| compound | case | theory | remark | result |
|---|---|---|---|---|
| the aqueous cleavage of the Si-Si bond of Si(OH)3-SiH2BH3⁻ (a cluster model of boron-doped silicon) by HF2⁻ | 3 further explicit waters, etchant at 1 mol/L, an alternative to the lowest path found, associative path | ωB97M-V/C-PCM//B3LYP-D4 | this method missed its lab check; continuum solvation is poor at so high a charge | Gibbs free energy barrier at 25 °C (largest rise from the reactants or any preceding minimum) 122.6 kJ/mol |
| F⁻ attack on a Zr(OH)3-OZr(OH)3 cluster representing ZrO2 with Zr–O bond rupture in aqueous medium | with 2 extra explicit water molecules and 1 M etchant, route where the new group first attaches to the metal | ωB97M-V/C-PCM//B3LYP-D4 | this method missed its lab check; the metal has fewer neighbors than in many solids, so may react far more easily than its film; the metal may hold too few waters; ωB97M-V's barriers on metals are below measured ones; forms with a further bridge, which can be much lower, were left out | Gibbs free energy barrier at 25 °C (largest rise from the reactants or any preceding minimum) 77.6 kJ/mol; lg(k/s⁻¹) per bond from Eyring theory at 25 °C and c(etchant) = 1 mol/L -0.8 |
| displacement of 2 H2O from aqueous [Ti(H2O)6]³⁺ by one C4H4O6²⁻ ion to form [Ti(C4H4O6)(H2O)4]⁺ | ligand, in any protonation state: L-tartrate | ωB97M-V/C-PCM//B3LYP-D4 with no outer waters | the same calculation in ωB97M-V/SMD missed its lab check | decadic logarithm of the complexation constant at 25 °C 32.4 |
| O-doped Si3Ge (P-4m2, 2.08% of Si sites substituted, 7.5×10²⁰ cm⁻³) | ordered alloy, neutral dopant supercell, mm2 site bonded to 2 Si and 2 Ge, cell not relaxed after doping (undoped r2SCAN lattice), no spin-orbit | LAK on r²SCAN geometries | not checked against measurements | Ev(doped) − Ev(undoped) for the lowest sublevel of the split edge -0.174 eV; spectral weight of the lowest VBM-derived level 74 %; doping-induced shift of the second-lowest VBM-derived level 0.671 eV; spectral weight of the second-lowest sublevel of the split valence band edge 17 % |
| diamond(111), with one H on each top C atom, after adsorbing 1.1 HCl per nm² | 0.88 nm² cell | r²SCAN+rVV10 | a rebuilt layer, which a real surface needn't reach; from a provisional projection | mean ICOHP for Cl-C pairs where the added Cl binds to 1 C -6.42 eV; avg. Cl-C bond order from ICOBI, added Cl on 1 C 0.85 |
| V_As near the interface of coherently strained In0.5Al0.5As on In0.5Ga0.5As(001) | 9.5 Å from interface 2 on the In0.5Ga0.5As side, at a site with 2 Ga and 2 In nearest neighbours | TASK | one site in one model; one charge is only metastable; the same calculation in HSE06 missed its lab check | defect transition level (+3/+2) above EV of In0.5Ga0.5As -0.26 eV; defect transition level (+3/+1) above EV of In0.5Ga0.5As -0.52 eV; defect transition level (+2/+1) above EV of In0.5Ga0.5As -0.78 eV |
| amorphous oxide of In and Zn in the atomic ratio 2:1 | O atom (bonded to 1 In and 3 Zn; to 1 In and 2 Zn without the defect; 3.22 Å from the defect) at interstitial H (charge -1; as H on metal; nearest metals Zn at 1.6 Å, Zn at 1.8 Å, Zn at 2.9 Å, In at 2.9 Å and In at 3.1 Å) | LAK on r²SCAN geometries | such values missed their lab check; a learned potential made the glass; usually not the lowest form at this charge | ¹⁷O quadrupolar coupling constant C_Q 2.08 MHz |
| H_i in a-Ga-Zn-O (Ga:Zn = 1:1) | N = 162 atoms, sample 4 | DD-PBE0 + transition-state theory with r²SCAN prefactors | a learned potential made the glass; the activation energy is too high, to judge by measurements | log10 D_eff [cm²/s] (T = 100 °C, EF = CBM, trapping at q = -1) -25.7; log10 D_eff [cm²/s] (T = 200 °C, EF = CBM, trapping at q = -1) -20.5; log10 D_eff [cm²/s] (T = 300 °C, EF = CBM, trapping at q = -1) -17.1; log10 D_eff [cm²/s] (T = 400 °C, EF = CBM, trapping at q = -1) -14.8 |
| amorphous In-Ga-Zn oxide (In:Ga:Zn = 1:1:4) | O atom (bonded to 1 In and 2 Zn; 2.95 Å from the defect) at interstitial H (charge -1; as a hydroxyl; nearest metals Zn at 2.5 Å, In at 2.6 Å, Zn at 2.9 Å, In at 2.9 Å and Zn at 3.4 Å) | r2SCAN | not checked against measurements; a learned potential made the glass; metals trap two of the electrons, and in HSE06 such forms are almost never as stable as charge +1; includes a lasting rearrangement of the glass; without the cell's charged background, about 0.2 eV higher per unit of positive charge; with the core hole its sign may differ | O 1s binding energy shift in the initial-state approximation, relative to the O mean in the pristine film 0.07 eV; initial-state oxygen 1s core-electron binding energy minus that of the same atom without the defect 0.20 eV |
| diffusion of the interstitial F along the (211) twin boundary in C11b WSi2 | - | RPBE | not checked against measurements; some host atoms leave their sites in the lowest form | ΔE_seg (reference: same defect in bulk WSi2, negative = segregation favored) -3.02 eV |
| amorphous oxide of In and Zn in the atomic ratio 5:1 | O atom (neighbours Zn at 2.06 Å (which has 5 O), In at 2.07 Å (5 O), In at 2.13 Å (5 O), In at 2.52 Å (4 O); 3.06 Å from the defect) at an O vacancy holding one H (charge -1; as H on metal; the missing O was bonded to 4 In; nearest metals In at 1.9 Å, In at 2.0 Å, In at 2.3 Å, In at 2.9 Å and Zn at 3.7 Å) | LAK on r²SCAN geometries | such values missed their lab check; a learned potential made the glass; it may ionize in a larger cell; metals trap two of the electrons, and in HSE06 such forms are almost never as stable as charge +1 | ¹⁷O quadrupolar coupling constant C_Q -3.29 MHz; electric field gradient asymmetry parameter 0.62 |
| Nb_Sn in free-standing monolayer 1T-SnS2 | - | HSE06 | - | largest stable q (signed) 1 e; most negative thermodynamically stable charge -1 e |